Calculated properties

Crystal	Symmetry	Functional	Formation enthalpy [eV per atom]
Mn-Ru-Pd-Ga compound MnRuPdGa	F-43m	r2SCAN meta-GGA	-0.43
anhydrous copper nitroprusside (CuFe(NO)(CN)5)	-	r2SCAN meta-GGA	0.34
Ir2ZnB2 (iridium zinc boride)	I4/mmm	r2SCAN meta-GGA	-0.35
Ca3YTi4O12 (calcium yttrium titanium oxide)	Pm	r2SCAN+U	-3.49
Li-Ba compound Li4Ba	P63/mmc	r2SCAN meta-GGA	0.00
Sr3Mn2AmO8 (strontium manganese americium oxide)	Amm2	r2SCAN+U	-2.79
Ca-Rh-Au compound Ca8RhAu2	C2/m	r2SCAN meta-GGA	-0.42
DyCu2In	Fm-3m	r2SCAN meta-GGA	-0.39
Fr2KErCl6 (francium potassium erbium chloride)	Fm-3m	r2SCAN+rVV10	-2.54
beta-K2SO4-type rubidium tetrachlorocobaltate(II)	-	r2SCAN+U+rVV10	-1.77
Y-Cu-Al compound Y3Cu2Al4	C2/m	r2SCAN meta-GGA	-0.48
Co4NiRhIr2	P4/mmm	r2SCAN meta-GGA	0.04